TeOF2 (P2_1) by r2SCAN+rVV10 shifted to the HSE06 gap -> index of refraction at 589 nm for light polarized 35° from the c-axis 1.85, refractive index at 589 nm in a direction 29° from the a axis 1.86, refractive index at 589 nm for light polarized along b 1.87
K2Pb(SO4)2 (R-3m) by r2SCAN shifted to the HSE06 gap -> refractive index perpendicular to the c axis at 589 nm 1.74, refractive index along the c axis at 589 nm 1.73; vs expt.: refractive index = 1.712 (palmierite, at 589 nm, in the basal plane), refractive index = 1.68 (palmierite, at 589 nm, along c)
C12H16FNO4 (P-1) by r2SCAN+rVV10 shifted to the HSE06 gap -> refractive index for 589 nm light polarised at an angle of 30° to the b-axis 1.54, index of refraction at 589 nm for light polarized 14° from the c-axis 1.75, refractive index at 589 nm in a direction 35° from the a axis 1.77
BaPbGeO4 (P2_12_12_1) by r2SCAN shifted to the HSE06 gap -> refractive index along the a axis at 589 nm 2.00, refractive index at 589 nm for light polarized along b 1.99, refractive index along the c axis at 589 nm 2.01
AgBi2VO6 (R3) by r2SCAN shifted to the HSE06 gap -> refractive index perpendicular to the c axis at 589 nm 2.96, refractive index along the c axis at 589 nm 2.51
CaFe2NpO6 (P1) by r2SCAN+U shifted to the HSE06 gap -> refractive index at 589 nm in a direction 32° from the a axis 1.89, index of refraction at 589 nm for light polarized 44° from the c-axis 2.40, refractive index for 589 nm light polarised at an angle of 13° to the b-axis 2.61
LaRuO4F (C2/m) by r2SCAN shifted to the HSE06 gap -> refractive index at 589 nm for light polarized along b 1.92, refractive index at 589 nm in a direction 8° from the a axis 2.09, principal refractive index at 589 nm (axis nearly normal to the ab plane) 2.14
AgMg2Nb2O8 (P-1) by r2SCAN shifted to the HSE06 gap -> refractive index for 589 nm light polarised at an angle of 35° to the b-axis 2.17, refractive index at 589 nm in a direction 19° from the a axis 2.52, index of refraction at 589 nm for light polarized 17° from the c-axis 2.61